DFT results

With r2SCAN meta-GGA, we obtain for the (10$\bar{1}$3) surface plane of Hf$_4$VC$_3$P$_2$ (space group P$\bar{3}$m1, No. 164) a surface energy σ of 1.85 J/m^2.

Calculations on the (210) surface of Ti4MnAl3 (space group P4/mmm) with DFT (PBEsol) yield a surface energy σ of 2.09 J/m^2.

With r²SCAN+U, we obtain for the (100) surface plane of Mg$_4$NiMn$_3$O$_8$ (magnesium nickel manganese oxide) (space group C2/m, No. 12) a surface energy σ of 0.95 J/m^2.

Calculations on the (01$\bar{1}$2) surface plane of ZrMnAs$_2$ (zirconium manganese arsenide) (space group P$\bar{3}$m1, No. 164) with r2SCAN meta-GGA yield a surface energy σ of 0.56 J/m^2.

Calculations on a (110)-oriented B2Mo2Tc surface (space group No. 127) with r2SCAN meta-GGA yield a surface energy σ of 3.16 J/m^2.

With r2SCAN meta-GGA, we obtain for the (10$\bar{1}$0) surface plane of AcBiOF$_4$ (space group P3m1, No. 156) a surface energy σ of 0.45 J/m^2.

With r2SCAN meta-GGA, we obtain for the (100) surface plane of V$_5$CrGa$_3$N$_3$ (vanadium chromium gallium nitride) (space group C2/m, No. 12) a surface energy σ of 1.61 J/m^2.

With r2SCAN meta-GGA, we obtain for the (201) surface plane of Li$_4$Ca$_7$LaNi$_4$N$_8$ (space group P$\bar{4}$, No. 81) a surface energy σ of 1.01 J/m^2.

Calculations on a (105)-oriented Mn2Si2Y surface (space group No. 139) with r2SCAN meta-GGA yield a surface energy σ of 1.76 J/m^2.

Calculations on the (010) surface of Y3ThFe6Rh2Ge8 (space group Cm) with r2SCAN meta-GGA yield a surface energy σ of 1.46 J/m^2.

With r2SCAN meta-GGA, we obtain for the (011) surface of Nd2NiPtO6 (space group P21/c) (remark: may be polar) a surface energy σ of 1.91 J/m^2.

With r2SCAN meta-GGA, we obtain for the (100) surface plane of Hf-V-Pd-Sn compound Hf$_3$VPd$_4$Sn$_4$ (space group P$\bar{4}$3m, No. 215) a surface energy σ of 1.61 J/m^2.

With r2SCAN meta-GGA, we obtain for the (111) surface plane of CsAgI$_2$ (cesium silver iodide) (space group Cmcm, No. 63) a surface energy σ of 0.12 J/m^2.

With r2SCAN meta-GGA, we obtain for the (40-1) surface of NbAs2 (space group C2/m) a surface energy σ of 1.36 J/m^2.

With r2SCAN meta-GGA, we obtain for the (0001) surface plane of MgNbO$_3$ (magnesium niobium oxide) (space group R3c, No. 161) a surface energy σ of 1.15 J/m^2.

Calculations on the (010) surface plane of Nd$_2$AlMoO$_6$ (neodymium aluminum molybdenum oxide) (space group P2$_1$/c, No. 14) with r2SCAN meta-GGA yield a surface energy σ of 1.56 J/m^2.